DFT results

According to a mean-field microkinetic model on r2SCAN+rVV10//rev-vdW-DF2 (worse than guessing on published processes), thermal ALD of Mo on Mo(110) from Mo(PhMe)2, then O3, then H2 (doses: 10 Pa for 2 s then 100 Pa for 10 s then 100 Pa for 10 s, with 5 s purges) (remark: this model missed its lab check; depends on steps whose barriers are unknown; the model has no sink for the precursor's carbon, so any that stays limits growth; saturation is unsure, as dense layers rebuild the surface; no growth of Mo, with solid MoO2 favoured; that may be false, as this functional puts deposition too far uphill; the lack of growth may be false, as a ligand can't leave in the model) has a net number of Mo atoms deposited per unit area per cycle at 100 °C of 0.00 atoms/nm², a net number of Mo atoms deposited per unit area per cycle at 200 °C of 0.00 atoms/nm² and a net number of Mo atoms deposited per unit area per cycle at 300 °C of 0.051 atoms/nm².